Computed values

## one substitutional palladium atom on the molybdenum sublattice 0.1 Å beneath the Mo/Si-terminated (110) facet of tetragonal-phase MoSi₂
rev-vdW-DF2 results
signed vertical distance of Pd above the clean slab's top atoms: -0.27 Å
off-center displacement of Pd: 0.17 Å
nearest-neighbor Pd–Si distance: 2.46 Å
QTAIM charge of Pd: -0.78 e
maximal displacement magnitude among host atoms: 0.11 Å

## amorphous In-Zn-O with In:Zn = 1:2, Zn atom (bonded to 4 O; 3.77 Å from the defect) at two interstitial H from a split H2 (charge 0; as one H on metal and a hydroxyl; the metals nearest to either H are Zn at 1.6 Å, Zn at 2.4 Å, Zn at 2.4 Å, Zn at 2.5 Å and In at 2.6 Å)
r2SCAN meta-GGA results
remark: such values missed their lab check; a learned potential made the glass
C_Q (e²qQ/h) of ⁶⁷Zn: 15.9 MHz
η (EFG): 0.88

## wurtzite aluminum nitride (P6₃mc, No. 186), Ca–C defect pair (Ca_Al–C_N), charge +1, spin 1/2, about Cs symmetry, nucleus: N with 4 Al at 1.87 to 1.90 Å, 5.18 Å from the atom with the most spin
HSE06 hybrid DFT results
remark: this charge is never the stable one
isotropic part of the nitrogen-14 hyperfine tensor: -4.84 MHz
dipolar hyperfine coupling T of ¹⁴N (A∥ = A_iso + 2T): -2.49 MHz
¹⁴N quadrupole coupling constant e²qQ/h: 0.41 MHz
quadrupole asymmetry parameter: 0.52
N↑ − N↓ in the atom's Voronoi cell: -0.048 electrons
local s-channel spin population (PAW-sphere projection): -0.002 electrons

## oxygen interstitial defect in amorphous In-Ga-Zn oxide of metal composition In:Ga:Zn = 4:1:1
HISS results
remark: a learned potential made the glass; not checked against measurements, and a related check on crystals missed
std. dev. of the charge-state transition level ε(0/-2) over sites: 0.20 eV
site-to-site standard deviation of the charge transition level ε(0/-2) relative to the VBM: 0.22 eV

## AlN:S (P6_3mc, N_S = 6.7×10²⁰ cm⁻³, substitutional on 1.39% of the N sublattice), periodic array of neutral dopants, at the undoped r2SCAN lattice, site symmetry m, no spin-orbit coupling
LAK on r2SCAN geometries results
remark: not checked against measurements
doping-induced shift of the lowest majority-spin CBM sublevel: -1.375 eV
percentage spectral weight in the lowest-lying majority-spin level of the split conduction band bottom: 9 %
energy shift upon doping of the second-lowest majority-spin level of the split conduction band minimum: 0.086 eV
majority-spin spectral weight of the second-lowest split conduction-band-edge level: 87 %

## one Cl atom on free-standing monolayer 1H-MoS₂ lacking two S atoms, one from each face and as near each other as possible, where it lands
rev-vdW-DF2 on r2SCAN+rVV10 geometries results
total spin magnetic moment: 1 μB

## free-standing ZrO₂ slab (parent phase: tetragonal P42/nmc, orientation: (110), cation layers: 6), indexed on a 3.6 × 3.6 × 5.2 Å cell, with 2 HCl taken up on each face per 26 Å² cell
r2SCAN on r2SCAN+rVV10 geometries results
remark: not checked against measurements; the bare film is only metastable; it may have no barrier to the lower form; only metastable
reaction energy per HCl taken up by the bare film (negative if exothermic): -1.542 eV

## molecular O₂ interstitial defect in amorphous GaZnO (Ga/Zn = 1/2), at a site beside a void where it rests at charge 0 as a triplet O2 molecule, with O bonded to Zn at 2.46 Å, and O bonded to Zn at 2.36 Å, Fermi level at the conduction band minimum, against O2 gas
r2SCAN meta-GGA results
remark: a learned potential made the glass; not checked against measurements, and a related check on crystals missed; without dispersion; one site in one model
energy required to form the defect in charge state 0: 0.31 eV
energy required to form the defect in charge state -1: -0.55 eV
energy required to form the defect in charge state -2: -0.93 eV